{"compound": "SnS2", "space_group": "R-3m", "system": "free carriers (electrons)", "method": "HSE06 + SOC", "largest ratio of power factor to scattering time at 300 K [×10¹⁰ W/(m K² s)]": 14, "largest ratio of power factor to scattering time at 600 K [×10¹⁰ W/(m K² s)]": 41, "largest ratio of power factor to scattering time at 900 K [×10¹⁰ W/(m K² s)]": 70}